Compound, System, Method, Remark, Thermodynamic energy threshold E_thr at 0 K [eV]
the gas-phase dissociative ionization e⁻ + OsF → Os⁺ + F + 2 e⁻, -, ωB97M-V//ωB97X-D3(BJ), "not checked against measurements; includes a large, rough spin-orbit shift", 12.90
gas-phase dissociative electron attachment e⁻ + Ir(acac)(CO)2 → Ir(CO)2 + acac⁻, acac: acetylacetonato, B2GP-PLYP-D3(BJ)//ωB97X-D3(BJ), not checked against measurements, 1.97
the gas-phase ion-pair formation e⁻ + TiCl4(NMe3) → TiCl3(NMe3)⁺ + Cl⁻ + e⁻, -, PBE0-D3(BJ)//ωB97X-D3(BJ), not checked against measurements, 6.45
gas-phase dissociative ionization e⁻ + Hacnac → CH3NHC(CH3)CHCO⁺ + CH3 + 2 e⁻, parent molecule: 4-methylamino-3-penten-2-one, B2GP-PLYP-D3(BJ)//ωB97X-D3(BJ), this method's mean absolute error is over its lab check's limit, 9.00
gas-phase dissociative electron attachment e⁻ + Sn(dmamp)2 → Sn(dmamp) + dmamp⁻, dmamp: 1-dimethylamino-2-methyl-2-propoxo, r²SCAN-D4//ωB97X-D3(BJ), not checked against measurements, 1.97
the gas-phase dissociative electron attachment e⁻ + Hf(NH2)4 → Hf(NH2)3 + NH2⁻, -, CCSD(T)//ωB97X-D3(BJ), not checked against measurements, 3.82
the gas-phase ion-pair formation e⁻ + n-C3F7 → C2F4⁺ + CF3⁻ + e⁻, parent molecule: heptafluoropropyl radical, ωB97M-V//ωB97X-D3(BJ), not checked against measurements, 9.73
gas-phase dissociative ionization e⁻ + SbCl2(SMe) → SbCl2 + SMe⁺ + 2 e⁻, -, PBE0-D3(BJ)//ωB97X-D3(BJ), not checked against measurements, 11.63
reaction CrCl₄(g) + e⁻ → CrCl₃⁺(g) + Cl(g) + 2e⁻, -, PBE0-D3(BJ)//ωB97X-D3(BJ), not checked against measurements, 12.65
gas-phase dissociative ionization e⁻ + Si(OH)(OtBu)2 → Si(OtBu)2 + OH⁺ + 2 e⁻, -, PBE0-D3(BJ)//ωB97X-D3(BJ), not checked against measurements, 16.43
gas-phase dissociative ionization e⁻ + Zn(allyl)Me → Zn(allyl)⁺ + CH3 + 2 e⁻, -, PBE0-D3(BJ)//ωB97X-D3(BJ), not checked against measurements, 9.87
gas-phase dissociative ionization e⁻ + BCl2(OPh) → BCl(OPh)⁺ + Cl + 2 e⁻, -, B2GP-PLYP-D3(BJ)//ωB97X-D3(BJ), not checked against measurements, 11.55
gas-phase electron-impact dissociative ionization TaClBr + e⁻ → Cl⁺ + TaBr + 2e⁻, -, r²SCAN-D4//ωB97X-D3(BJ), "not checked against measurements; includes a large, rough spin-orbit shift; a ground state's spin is unsure", 18.50
the gas-phase dissociative ionization e⁻ + SeH → Se + H⁺ + 2 e⁻, -, PBE0-D3(BJ)//ωB97X-D3(BJ), not checked against measurements, 16.81
"dissociative attachment of a free electron to IrHCl₃ (gas phase, products IrHCl₂⁻ and Cl)", -, B2GP-PLYP-D3(BJ)//ωB97X-D3(BJ), not checked against measurements, -0.50
"dissociative attachment of a free electron to MoO₂ClI (gas phase, products MoO₂Cl⁻ and I)", -, B2GP-PLYP-D3(BJ)//ωB97X-D3(BJ), not checked against measurements; a ground state's spin is unsure, 0.87
gas-phase dissociative ionization e⁻ + TiPhCl3 → TiPhCl2 + Cl⁺ + 2 e⁻, -, ωB97M-V//ωB97X-D3(BJ), not checked against measurements, 16.96
gas-phase dissociative ionization e⁻ + WCl5(SMe) → WCl4(SMe) + Cl⁺ + 2 e⁻, -, r²SCAN-D4//ωB97X-D3(BJ), not checked against measurements, 15.15
dissociative electron capture by gaseous InI₃ to give InI₂ + I⁻, -, r²SCAN-D4//ωB97X-D3(BJ), not checked against measurements, -0.51
the gas-phase dissociative ionization e⁻ + C6H5Br → Ph + Br⁺ + 2 e⁻, parent molecule: bromobenzene, CCSD(T)//ωB97X-D3(BJ), -, 15.15
electron-induced heterolytic dissociation W(CO)₄(PF₃) → W(CO)₃(PF₃)⁻ + CO⁺ in the gas phase, -, ωB97M-V//ωB97X-D3(BJ), not checked against measurements, 14.02
gas-phase dissociative electron attachment e⁻ + Mo(NtBu)H → MoH⁻ + NtBu, -, CCSD(T)//ωB97X-D3(BJ), not checked against measurements; some of this molecule's thresholds have a large triples correction; a ground state's spin is unsure; spin-contaminated, 3.76
gas-phase dissociative electron attachment e⁻ + GeMe2Et → GeMeEt⁻ + CH3, -, CCSD(T)//ωB97X-D3(BJ), not checked against measurements, 1.47
the gas-phase ion-pair formation e⁻ + RuF2Cl2 → RuFCl2⁺ + F⁻ + e⁻, -, B2GP-PLYP-D3(BJ)//ωB97X-D3(BJ), not checked against measurements; a ground state's spin is unsure, 9.47